Compound	Space group	Case	Functional	Remark	Energy relative to the P3m1 order with 38% unlike pairs [meV/atom]
trigonal HfSSe	P-3m1, trigonal	P-3m1 ordered phase, 12% dissimilar pairs	MACE-MPA-0+D3(BJ) (machine-learned potential)	-	2.831
trigonal ordered ZnS0.5Se0.5	P3m1, trigonal	P3m1 ordered phase, 25% dissimilar pairs	DFT (PBE)	doubtful: it includes the strain energy of another functional's geometry	-0.155
trigonal ordered Mg0.375Zn0.625O	P3m1, trigonal	P3m1 ordered phase, 12% dissimilar pairs	DFT (PBE)	doubtful: it includes the strain energy of another functional's geometry	3.322